DFT results

Q: What does derived from the RPA on the volume (on r2SCAN's orbitals) give for Si(PO4)(OH) (P21/c)?
A: The density by the RPA is 3.299 g/cm³.